Task: estimate the DFT (r2SCAN) result for InTe (Fm-3m).
Answer: bulk modulus B 46 GPa
In experiments on it, the bulk modulus is 69.7 GPa (6-coordinate).

Q: What does DFT-PBEsol give for Ti₃VCr₂N₆ (C2/m) (remark: doubtful)?
A: The bulk modulus B is 294 GPa.

Task: estimate the PET-OMAD-S (machine-learned potential) result for SrPd₂SiAs (I4mm).
Answer: bulk modulus B 97 GPa

Task: estimate the PET-MAD-S 1.6 (machine-learned potential) result for CdGaPSe (R3m).
Answer: bulk modulus B 62 GPa

Task: estimate the SevenNet-l3i5 (machine-learned potential) result for Y₃Ru₂In (P4/mmm).
Answer: bulk modulus B 78 GPa

Task: estimate the SevenNet-0 (machine-learned potential) result for Y₂PdTe (R3̄m).
Answer: bulk modulus B 66 GPa

Q: What does DFT (r2SCAN) give for AuAg₂ (Immm)?
A: The bulk modulus B is 120 GPa.

Task: estimate the BEEF-vdW result for ordered Cd₀.₅Hg₀.₂₅Zn₀.₂₅Te (Pm).
Answer: bulk modulus B 33 GPa

Task: estimate the DFT-PBEsol result for SnNbGe₂ (Pmc2₁).
Answer: bulk modulus B 110 GPa

Task: estimate the DFT-PBEsol result for TaTiRu₄Rh₂ (P4/mmm).
Answer: bulk modulus B 287 GPa

Task: estimate the DFT-PBEsol result for ZrTaW8 (P-1).
Answer: bulk modulus B 278 GPa

Q: What does DFT-PBEsol give for SrIrRh (Imma)?
A: The bulk modulus B is 145 GPa.

Task: estimate the DFT-PBEsol result for HfMo₃Ga₂C₂ (P3m1).
Answer: bulk modulus B 196 GPa

Q: What does DFT-PBEsol give for CuNb₅ (Cmmm)?
A: The bulk modulus B is 181 GPa.

Q: What does DFT-PBEsol give for ordered BaCdSi₀.₂₅Ge₀.₇₅ (I4mm)?
A: The bulk modulus B is 37 GPa.

Task: estimate the rigid-ion Morse (force field) result for Sr₆ZrO₈ (Fm3̄m).
Answer: bulk modulus B 71 GPa